DFT results

According to r²SCAN, InGaAl2P4 in Amm2 (biaxial ε∥ = +1%, (001) plane) has a cell length a of 3.980 Å, a b-axis length of 7.975 Å, a length of lattice vector c of 11.02 Å, a crystallographic density Dx of 3.441 g cm⁻³, a mean nearest-neighbour distance of 2.392 Å and a shortest bond length from Al to its first coordination sphere of 2.352 Å.

At the r²SCAN level, CaTi2Au3 in P4/mmm shows a magnetic moment per atom of 0.38 Bohr magnetons per atom.

At the GW (G0W0 from HSE06) level, SrHgAsH in P3m1 shows a computed electronic band gap of 0.98 eV.

At the N12 level, wurtzite-kesterite silver zinc tin sulfide (biaxial ε∥ = +1.5%, (001) plane) shows a strain-induced change in total energy of 2.489 meV/atom and an average in-plane stress (tensile positive) of 1.340 GPa.

At the r²SCAN level, YInS2 in R-3m shows a harmonic mean of the directional hole effective masses of 0.314 m0.

At the r²SCAN level, KHg2GaTe4 in I-42m shows a computed electronic band gap of 0.00 eV.

At the r²SCAN level, Cu3Ni3Sn2 in Fmmm shows a DOS within ~0.4 eV of EF of 0.498 states/eV per atom and an ω_max(Γ) of the simulation cell of 248.0 cm-1.

At the GGA-PBEsol level, CrIn2SbO8 in Cmmm (lattice parameters set to MoIn2SbO8 values) shows a computed electronic band gap of 0.30 eV.

At the MACE-MPA-0 (machine-learned potential) level, Ta5Mo3 in Im-3m (remark: without LO-TO splitting) shows a highest-frequency Γ mode without LO–TO splitting of 197 cm-1.

According to GGA-PBEsol, La4CuZn in P4/mmm has a cell length a of 3.710 Å, a length of lattice vector c of 11.63 Å, a crystallographic density Dx of 7.102 g cm⁻³ and a mean nearest-neighbour distance of 3.129 Å.

According to PET-MAD-S 1.6 (machine-learned potential), Ca2Zn4Si3Ge in Amm2 has an enthalpy of formation of -0.35 eV atom⁻¹.

According to LDA, SrMgCuGa in R3m (remark: doubtful) has a Fermi velocity averaged over the Fermi surface of 4.848 10⁵ m/s.